{"formula": "PtSTe", "sg": "No. 156", "case": "As_S, 1 in 9", "xc": "DFT (LDA)", "electronic DOS in a window of about ±0.4 eV centered on the Fermi energy [states/eV per atom]": 0.276}
{"formula": "In2SbBi", "sg": "R3m", "case": "(11-20) surface, 4.8 Å film", "xc": "DFT-PBE", "surface energy [J/m2]": 0.24}
{"formula": "β-gallium selenide", "sg": "No. 194", "case": "two-dimensional (2D) nanosheet, 1 layer", "xc": "PBE+rVV10L", "remark": "doubtful: it includes the strain energy of another functional's geometry", "E_form [eV per atom]": -0.52}
{"formula": "MoFe2B4", "sg": "No. 71", "case": "(001) face, 6.3 Å film", "xc": "optB86b-vdW", "electronic DOS in a window of about ±0.2 eV centered on the Fermi energy [states/eV per atom]": 0.596, "degree of spin polarisation around E_F [%]": -26.31, "largest on-site spin moment [μ_B]": 1.536}
{"formula": "In2AlSb3", "sg": "No. 119", "xc": "DFT-r2SCAN", "lattice parameter along the a axis [Å]": 4.553, "lattice constant c [Å]": 19.23, "crystallographic density D_x [g/cc]": 5.183, "average nearest-neighbor distance ⟨d_NN⟩ [Å]": 2.763, "closest atom–atom distance [Å]": 2.706}
{"formula": "rutile tin dioxide", "case": "(100) face, 9.5 Å film", "xc": "revPBE", "CBM depth below vacuum [eV]": 6.24, "observed": "SnO2 (P42/mnm): electron affinity = 4.5 eV"}
{"formula": "CaCd3", "sg": "No. 221", "case": "(111) face, 7.9 Å film", "xc": "revPBE", "electronic DOS in a window of about ±0.2 eV centered on the Fermi energy [states/eV per atom]": 0.611}
{"formula": "magnesium chromate", "sg": "No. 141", "case": "(110) face, 7.0 Å film", "xc": "AM05", "remark": "doubtful", "CBM depth below vacuum [eV]": 5.44}
{"formula": "BaGaAu4", "sg": "P6/mmm", "xc": "DFT-r2SCAN", "crystallographic density D_x [g/cc]": 11.74, "average nearest-neighbor distance ⟨d_NN⟩ [Å]": 2.903, "lattice parameter along the a axis [Å]": 4.689, "lattice constant c [Å]": 7.388, "average distance between Ga and its 7 nearest neighbours [Å]": 3.075, "average distance between Au and its 7 nearest neighbours [Å]": 2.895}
{"formula": "CuPt-ordered Ga0.5In0.5Sb", "xc": "DFT-HSE06", "computed band gap [eV]": 0.37, "observed": "Ga0.5In0.5Sb (alloy, F-43m): band gap = 0.43 eV"}
{"formula": "In5P2As3", "sg": "R3m", "case": "(11-20) surface, 6.4 Å film", "xc": "DFT-PBEsol", "CBM depth below vacuum [eV]": 4.59}
{"formula": "ordered InSe0.5S0.5", "sg": "No. 160", "case": "two-dimensional (2D) nanosheet, 4 layers", "xc": "PBE+D3(BJ)", "average nearest-neighbor distance ⟨d_NN⟩ [Å]": 2.598, "separation of the outermost nuclei along the surface normal [Å]": 29.81, "average interlayer distance d [Å]": 8.179}
{"formula": "PdNi3Ge2Si2", "sg": "No. 6", "case": "neutral V_Si (6-fold site), 32-atom cell", "xc": "DFT-PBEsol", "electronic DOS in a window of about ±0.4 eV centered on the Fermi energy [states/eV per atom]": 0.317}
{"formula": "PVO4", "sg": "No. 82", "xc": "DFT-PBE", "remark": "doubtful", "computed band gap [eV]": 0.95}
{"formula": "CsKBrI", "sg": "No. 25", "case": "under +1% of biaxial strain in the (100) plane (on the ordered crystal's own axes)", "xc": "DFT-PBEsol", "lattice parameter along the a axis [Å]": 4.956, "b lattice parameter [Å]": 5.049, "lattice constant c [Å]": 7.543}
{"formula": "GeSi3", "sg": "P2/m", "case": "(001) surface, 6.8 Å film, hydrogen-capped", "xc": "DFT-PBE", "slab thickness between the outermost non-H nuclei [Å]": 4.427, "shortest distance between non-H atoms [Å]": 2.355}
{"formula": "In6Al", "sg": "C2/m", "case": "(100) surface, 11.7 Å film", "xc": "DFT-PBE", "vacuum work function [eV]": 3.85}
{"formula": "rock-salt lithium hydride", "case": "(110) face, 12.6 Å film", "xc": "rSCAN", "CBM depth below vacuum [eV]": 1.12}
{"formula": "TiPtS2Se2", "sg": "No. 164", "case": "Ga_Pt, 1 in 4", "xc": "vdW-DF-C09", "electronic DOS in a window of about ±0.4 eV centered on the Fermi energy [states/eV per atom]": 0.288}
{"formula": "Mg7ZnO8", "sg": "C2/m", "case": "neutral O vacancy (site 4 of 4), 32-atom cell", "xc": "DFT-PBE", "average nearest-neighbor outward relaxation at the defect site [Å]": -0.019, "maximum host-atom displacement Δr_max [Å]": 0.524}
{"formula": "LiBaGaF6", "sg": "No. 149", "xc": "DFT-PBE", "lattice parameter along the a axis [Å]": 5.325, "lattice constant c [Å]": 5.591}
{"formula": "CdZnSnGeO6", "sg": "No. 146", "xc": "DFT-PBE", "incompressibility [GPa]": 85}
{"formula": "ScHfCo2", "sg": "No. 225", "case": "(110) face, 6.7 Å film", "xc": "PET-OMat-S (machine-learned potential)", "surface energy [J/m2]": 1.65}
{"formula": "HfSnS4", "case": "thin (110)-oriented layer, about 8 Å thick ({100} on the underlying cubic axes), with Te for the outermost S", "xc": "DFT-PBEsol", "valence band maximum below the vacuum level [eV]": 5.61}